Simulation summary

Compound; System; Method; Remark; Result
amorphous SiO2 with 4.1 OH per 100 Å² of surface; reaction O-H* + SiMe2Cl2 → O-SiMe2Cl* + HCl (SiMe2Cl2 = dichlorodimethylsilane), 1.45 nm² of surface per supercell; r2SCAN+rVV10; "one patch of a glass that a learned potential made; the reference surface relaxed to a lower form; the slab has a lower form"; length of the new Si-O bond in the product 1.64 Å
Si(100)-(2×1):H with one H on each dimer atom; "etch step (*Ge)2(*GeH)SiH + H2O2(g) → (*Ge)2SiH(OH) + *GeH(OH) (H2O2 breaking the Si-Ge dimer bond; Ge in place of three of the site's Si neighbours), periodic surface cell, 1.18 nm² in area"; r2SCAN+rVV10; -; "length of the new Si-O bond in the product 1.62 Å; length of the new Ge-O bond in the product 1.83 Å"